{"formula": "(101)-oriented alpha-cristobalite SiO2 with a silanol number of 4.9 OH/nm2 (all single silanols)", "case": "reaction B-O-H* + AlMe3 → B-O-AlMe2* + CH4 (next cycle's ligand exchange; following O-H* + BCl3 → O-BCl2* + HCl and then O-BCl2* + H2O → O-BCl(OH)* + HCl and then O-BCl(OH)* + H2O → O-B(OH)2* + HCl; the grafted B is bonded to one O of the surface), 1.63 nm² supercell", "xc": "transition-state theory on HSE06-D3(BJ)//r2SCAN+rVV10", "remark": "r2SCAN+rVV10 missed its lab check on barriers", "log10 of the pseudo-first-order rate constant (s⁻¹) for reaction of a free site with the gas at 1 Torr and 200 °C": 4.8, "log10 of the pseudo-first-order rate constant (s⁻¹) for reaction of a free site with the gas at 1 Torr and 300 °C": 4.0, "log10 of the pseudo-first-order rate constant (s⁻¹) for reaction of a free site with the gas at 1 Torr and 400 °C": 3.4, "log10(k_f/s⁻¹) at 100 °C starting from the adsorbed pre-reaction complex": 5.0, "log10(k_f/s⁻¹) at 200 °C starting from the adsorbed pre-reaction complex": 6.7, "log10(k_f/s⁻¹) at 300 °C starting from the adsorbed pre-reaction complex": 7.9}